First-principles data

Q: What does RPBE//r2SCAN+rVV10 give for the removal of one surface atom as AlCl3(g) on AlN(10-10), with one NH2 on each top Al and one H on each top N, after adsorbing 8.6 HCl per nm² (0.93 nm² cell) (remark: not checked against measurements; a rebuilt layer, which a real surface needn't reach; an upper bound)?
A: The lowest-energy removal cost among the sites examined, any ligands taken off the surface is 1.46 eV.

Task: estimate the r2SCAN+rVV10 result for the removal of one surface atom as SiF4(g) on F/4H-SiC(11-20) at 11.2 F per nm², starting from the bare surface (surface area of 1.07 nm² per cell) (remark: not checked against measurements; a rebuilt layer, which a real surface needn't reach; an upper bound).
Answer: lowest-energy removal cost among the sites examined, any ligands taken off the surface 3.33 eV

Q: What does rev-vdW-DF2//r2SCAN+rVV10 give for the removal of one surface atom as W(g) on W(110)–O(2×1), 0.5 ML, 3-fold hollow (surface area of 1.13 nm² per cell) (remark: not checked against measurements; an upper bound)?
A: The lowest-energy removal cost among the sites examined, any ligands taken off the surface is 10.10 eV.

Task: estimate the rev-vdW-DF2//r2SCAN+rVV10 result for the removal of one surface atom as GeH4(g) on monolayer H-terminated Ge(110) (one H per top Ge atom) after uptake of a further 1.5 H atoms per nm² (surface area of 1.36 nm² per cell) (remark: not checked against measurements; a rebuilt layer, which a real surface needn't reach; an upper bound).
Answer: lowest-energy removal cost among the sites examined, any ligands taken off the surface 1.54 eV

Q: What does RPBE//r2SCAN+rVV10 give for the removal of one surface atom as GeO(g) on initially bare Si0.5Ge0.5(100)-p(2×2) with buckled dimers after adsorption of 9.8 O per nm² (surface area of 1.23 nm² per cell) (remark: not checked against measurements; a rebuilt layer, which a real surface needn't reach; an upper bound; one random arrangement of the alloy)?
A: The lowest-energy removal cost among the sites examined, any ligands taken off the surface is 4.36 eV.

Q: What does RPBE//r2SCAN+rVV10 give for the removal of one surface atom as NF3(g) on initially bare TaN(100) in its cubic phase, after F-for-N substitution of 5.2 N per nm² at 3 F per N (surface area of 0.77 nm² per cell) (remark: not checked against measurements; a rebuilt layer, which a real surface needn't reach; an upper bound; its electronic state is in doubt; r2SCAN+rVV10's magnetism here may be an artefact; the slab may be too thin; the starting surface has a lower form)?
A: The lowest-energy removal cost among the sites examined, any ligands taken off the surface is 14.65 eV.

Q: What does r2SCAN+rVV10 give for the removal of one surface atom as CH2(g) on H-terminated diamond(100)-(2×1), one H per dimer atom, after adsorption of 2.0 HCl per nm² (surface area of 1.01 nm² per cell) (remark: not checked against measurements; a rebuilt layer, which a real surface needn't reach; an upper bound)?
A: The lowest-energy removal cost among the sites examined, any ligands taken off the surface is 5.90 eV.

Q: What does r2SCAN+rVV10 give for the removal of one surface atom as IrCl(g) on iridium (100) surface, bare before adsorption, with 13.6 × 10¹⁴ Cl atoms/cm² adsorbed (surface area of 1.18 nm² per cell) (remark: not checked against measurements; a rebuilt layer, which a real surface needn't reach; an upper bound)?
A: The lowest-energy removal cost among the sites examined, any ligands taken off the surface is 5.98 eV.

Q: What does rev-vdW-DF2//r2SCAN+rVV10 give for the removal of one surface atom as SiI4(g) on rearranged form of bare C54-TiSi2(001), after adsorbing 11.5 I per nm² (1.57 nm² cell) (remark: not checked against measurements; a rebuilt layer, which a real surface needn't reach; an upper bound; r2SCAN+rVV10's magnetism here may be an artefact)?
A: The lowest-energy removal cost among the sites examined, any ligands taken off the surface is 1.29 eV.

Task: estimate the HSE06//r2SCAN+rVV10 result for the removal of one surface atom as SrF2(g) on initially bare tetragonal SrTiO3(001), SrO-ended, after replacing 2.5 O per nm² by 2 F each (1.21 nm² cell) (remark: not checked against measurements; an upper bound).
Answer: lowest-energy removal cost among the sites examined, any ligands taken off the surface 3.39 eV

Task: estimate the RPBE//r2SCAN+rVV10 result for the removal of one surface atom as Nb(g) on niobium (110) surface, bare before adsorption, with 3.3 × 10¹⁴ N atoms/cm² adsorbed (surface area of 0.92 nm² per cell) (remark: not checked against measurements; an upper bound).
Answer: lowest-energy removal cost among the sites examined, any ligands taken off the surface 7.40 eV

Task: estimate the rev-vdW-DF2//r2SCAN+rVV10 result for the removal of one surface atom as RuCl3(g) on ruthenium (10-10) surface, bare before adsorption, with 4.4 × 10¹⁴ Cl atoms/cm² adsorbed (surface area of 0.92 nm² per cell) (remark: not checked against measurements; an upper bound; its electronic state is in doubt; r2SCAN+rVV10's magnetism here may be an artefact).
Answer: lowest-energy removal cost among the sites examined, any ligands taken off the surface 9.15 eV